- w-AlN, applied [1-100]–[0001] shear of +2.25%: MEAM (force field) energy relative to the unstrained cell 1.135 meV/atom, shear stress 1.545 GPa
- Si5Ge3Sn2 [R3m], pressure: 0.5 GPa: PBEsol calculated band gap 0.00 eV
- NbV2MoS6 [R3], under biaxial strain of +1% in the (0001) plane: PBEsol volume 16.2 Å³ per atom
- Ru2Ir2Co [R3m], +4.5% axial strain in the [0001] direction: r2SCAN density of states within about 0.2 eV of the Fermi level 0.975 states/eV per atom, spin polarisation near the Fermi level -12.70 %, largest spin moment on one atom 2.007 μB
- tetragonal Ruddlesden-Popper Sr3Hf2O7 [I4/mmm], at 6 GPa: PBEsol volume 13.9 Å³ per atom
- PbCdSn2S4 [C2/m], -2.25% biaxial strain in the (100) plane, other dimensions held: PBEsol mean distance to the nearest neighbour 2.744 Å, shortest distance from Cd to its first shell of neighbours 2.712 Å, longest distance from Cd to its first shell of neighbours 2.730 Å
- V4CN3 [Pm-3m]: PET-OMat-S (machine-learned potential) volume 8.8 Å³ per atom
- TaNbW2 [P2/m]: r2SCAN density of states within about 0.4 eV of the Fermi level 0.685 states/eV per atom